Computed values

Calculations on CH3F adsorbed on bare Ru(0001) (coverage 0.99 per nm², intact) with r2SCAN+rVV10 yield a d_min(F_ads-Ru_surf) of 2.39 angstrom, a largest-magnitude change in C-F bond length on adsorption (signed) of 0.030 angstrom and a largest-magnitude change in C-H bond length on adsorption (signed) of -0.002 angstrom.